- a-SiO$_{2}$ (4.1 OH/nm²), band of the antisymmetric N-C stretch of CH3 bonded to N (mixed with the rock of CH3 bonded to N; one mode per cell) at the reacting site before the step O-H* + (O)2Hf(C5H5)(NMe2)* → (O)3Hf(C5H5)* + HNMe2 (earlier: HfCp(NMe2)3 binds at O-H and loses NMe2 as HNMe2, then the grafted group loses NMe2 as HNMe2 to another O-H), 1.5 nm² surface cell: rev-vdW-DF2 (remark: one small patch, and a learned potential made the glass) mean length of the stretching bonds 1.459 Å